Simulation summary

Calculations on CuAl3 in P4/nmm with PET-OMat-S (machine-learned potential) yield a formation energy from the elements of -0.08 eV atom⁻¹.
Calculations on BaSr3ZnAu in Pmm2 with DFT-PBEsol yield an electronic density of states near the Fermi level (within about 0.4 eV) of 1.109 states/eV per atom and a maximum zone-centre vibrational frequency of the computational cell of 120.0 cm-1.
Calculations on Al4TeSeS2Br4 in P1 with rVV10 yield a hole eff. mass (directional harmonic avg.) of 1.159 m₀, a modulus of rigidity (Hill average) of 8.91 GPa, a Hill Young's modulus EH of 22.73 GPa, a maximum zone-centre vibrational frequency of the computational cell of 463.4 cm-1, an energy relative to the composition-weighted average of Al2SeSBr2 and Al2TeSBr2 in their P-1 forms of 4.648 meV atom⁻¹ and an isotropic Poisson ratio (VRH) of 0.275.
Calculations on Si4C3Ge in Pmm2 ((001) in-plane biaxial strain of -1%) with DFT-r2SCAN yield a relative change in the (001) interplanar spacing of 0.731 %.
Calculations on Sn4Pb in I4/m with DFT-PBEsol (remark: doubtful) yield an electronic density of states near the Fermi level (within about 0.4 eV) of 0.464 states/eV per atom.
Calculations on CsAlS2 in C2/c (+1.6% [010] uniaxial strain) with DFT-r2SCAN yield an a of 7.490 Å, a b-axis lattice constant of 12.60 Å, a cell parameter along the c axis of 5.787 Å, a volumetric mass density of 2.946 g cm⁻³, a mean nearest-neighbor separation of 2.619 Å and a shortest Cs–neighbor distance in the first coordination shell of 3.708 Å.
Calculations on YCuMnGe2 in I-4m2 with DFT-PBEsol yield a formation energy from the elements of -0.49 eV atom⁻¹.
With mBEEF, we obtain for Zr4SnC2Sb in P-6m2 a calculated energy band gap of 0.00 eV.
With DFT-PBEsol, we obtain for Fr2CdH4 in I4/mmm a mean atomic volume of 20.2 Å^3/atom.
With SevenNet-l3i5 (machine-learned potential), we obtain for ZrV4W in F-43m a minimum optical phonon frequency ω_min at the Γ point (imaginary modes negative) of 48.89 cm-1.
With AM05, we obtain for Hf3TiTa4Ge4 in I4mm an electronic density of states near the Fermi level (within about 0.4 eV) of 0.448 states/eV per atom.
Calculations on InGa2AlAs4 in R3m (at the lattice parameters of InGa2AlP4) with DFT-HSE06 yield a calculated Eg (direct) of 1.734 eV.
With PET-OMat-S (machine-learned potential), we obtain for SrCu2GeS2Se2 in C2 a bulk modulus B0 of 37 GPa.
With r2SCAN+rVV10, we obtain for HfIr2 in Cmmm a mean atomic volume of 15.8 Å^3/atom.
With DFT-HSE06, we obtain for CuAu2AsTe4 in I-42m (remark: without LO-TO splitting) a maximum zone-center phonon frequency (no LO-TO splitting) of 200 cm-1.
With DFT-r2SCAN, we obtain for Be5STe4 in R3m a hole eff. mass (directional harmonic avg.) of 0.325 m₀.
With DFT-PBEsol, we obtain for VPd in P4/mmm a direction-averaged resistivity scaling figure of merit (ρ0λ) of 7.070 10⁻¹⁶ Ω m², a ρλ figure of merit for basal-plane transport of 6.862 10⁻¹⁶ Ω m², a ρ0λ along c of 7.528 10⁻¹⁶ Ω m², an isotropic Poisson ratio (VRH) of 0.295, a speed of sound (longitudinal, polycrystalline) of 6.160 km/s and an aggregate shear-wave velocity VS of 3.323 km/s.
Calculations on RhNiCu6 in P4/mmm with DFT-PBEsol yield a room-temperature resistivity of 7.3 μΩ·cm.
With r2SCAN+D4, we obtain for 3R beta-CuCNS in R3m (+2% uniaxial strain along [11-20]) a minimum optical phonon frequency ω_min at the Γ point (imaginary modes negative) of 118.7 cm-1, a mean clamped-ion dielectric constant of 4.632 and an isotropically averaged refractive index n(λ → ∞) of 2.152.
With PET-OMAD-S (machine-learned potential), we obtain for Cs2Na2SeTe in P4mm a formation energy from the elements of -1.06 eV atom⁻¹.
Calculations on GaAl2AsSb2 in P3m1 with PET-OMat-S (machine-learned potential) yield a minimum optical phonon frequency ω_min at the Γ point (imaginary modes negative) of 30.82 cm-1, a directionally averaged lattice thermal conductivity κL at 300 K of 15.00 W/m-K, a κ_lat ⊥ c at 300 K of 17.15 W/m-K, a κL,c(300 K) of 10.69 W/m-K and an average κL at 300 K (isotopically pure) of 15.20 W/m-K.
With HISS, we obtain for Cs2SeI4 in I4/mmm a bulk modulus B0 of 7 GPa.
Calculations on bct silicon in I4/mmm (-0.75% [001] uniaxial strain) with DFT-PBEsol yield an elastic strain energy of 0.626 meV atom⁻¹ and a uniaxial stress σ (positive in tension) of -1.258 GPa.
With SCAN+rVV10, we obtain for La3Ga2 in I4/mmm ((001) in-plane biaxial strain of -1.5%) a mean atomic volume of 27.5 Å^3/atom.